Calculated properties

Within BEEF-vdW, InGaSe3 (R3m) is found to have a volume of 26.0 Å³ per atom.
ZnPb₂S₃ (I4/mmm, #139) was studied in HSE, where its calculated band gap equals 0.98 eV.
Pb₆S₂SeTe₃ (Pmmm, #47) (-1.5% biaxial strain parallel to (001)) was studied in r²SCAN, where its volume equals 30.9 Å³ per atom.
Within HSE, K2LiGaF6 (Fm-3m) (remark: doubtful) is found to have a hole mass (harmonic mean over directions) of 2.818 m_e.
Within GGA-PBEsol, Ga₅In₂PSb₆ (R3m, #160) (+2.4% uniaxial strain parallel to [0001]) is found to have a calculated band gap of 0.00 eV.
Within GGA-PBEsol, Mn₂₃C₆ (Fm3̄m, #225) (at 4.5 GPa) (remark: doubtful) is found to have a density of states within about 0.4 eV of the Fermi level of 1.128 states/eV per atom, a spin polarisation near the Fermi level of 5.78 % and a largest spin moment on one atom of 1.599 μB.
Cu₆Ir (Fmmm, #69) was studied in GGA-PBEsol, where its density of states within about 0.2 eV of the Fermi level equals 0.453 states/eV per atom.
Within HSE, Al₃Cu₅Ru₄ (P3m1, #156) is found to have a density of states within about 0.4 eV of the Fermi level of 0.438 states/eV per atom.
Within vdW-DF, Hf₂Ca₃S₇ (I4/mmm, #139) (remark: doubtful: it includes the strain energy of another functional's geometry) is found to have a formation energy of -1.96 eV per atom.
Within r²SCAN, SrCoPdO6 (P-31m) (-2% uniaxial strain along [0001]) (remark: doubtful: a missing or small moment may come from starting with too little spin, or none) is found to have a density of states within about 0.4 eV of the Fermi level of 0.615 states/eV per atom and a spin polarisation near the Fermi level of -29.63 %.
Within r²SCAN, ordered Sc₀.₂Al₀.₈N (Immm, #71) is found to have a formation energy of -1.56 eV per atom.
C₁₈H₁₄O₂Se₂ (P1̄, #2) was studied in rVV10, where its formation energy equals -0.08 eV per atom.
Within SCAN, BAl₃Sb₂As₂ (Cmm2, #35) (remark: doubtful: the gap is so narrow that the bands may be crossed or inverted) is found to have a calculated smallest direct gap of 0.439 eV.
SnCdMg₂O₄ (Imm2, #44) was studied in GGA-PBEsol, where its formation energy equals -1.69 eV per atom.
Zn₂LuSbO₆ (R3, #146) was studied in r²SCAN, where its volume equals 11.7 Å³ per atom.
CoYF₅ (C2/c, #15) was studied in GGA-PBEsol, where its formation energy equals -3.04 eV per atom.
Within TM, NbMo5 (P-3m1) is found to have a calculated band gap of 0.00 eV.
Within r²SCAN, Ni₃Fe₄ (I4/mmm, #139) (-3.6% uniaxial strain parallel to [001]) is found to have a volume of 11.2 Å³ per atom.
Cu₂SiTe₃ (Cc, #9) was studied in HSE, where its calculated smallest direct gap equals 1.063 eV.
Sc2GaAlN4 (I-4) (-3% uniaxial strain along [110]) was studied in MACE-MPA-0 (machine-learned potential), where its volume equals 12.7 Å³ per atom.
Li3POSe3 (Cm) was studied in LDA (remark: doubtful: it includes the strain energy of another functional's geometry), where its formation energy equals -1.20 eV per atom.
In₆AgZnAu₄Y₄Sr₂ (Imm2, #44) was studied in HSE, where its density of states within about 0.4 eV of the Fermi level equals 0.307 states/eV per atom.
FePd7 (I4/mmm) was studied in HSEsol, where its density of states within about 0.2 eV of the Fermi level equals 0.470 states/eV per atom, its spin polarisation near the Fermi level equals -57.34 % and its largest spin moment on one atom equals 3.815 μB.
Within GGA-PBEsol, Zr₃Sr₂O₈ (C2/m, #12) is found to have a formation energy of -3.36 eV per atom.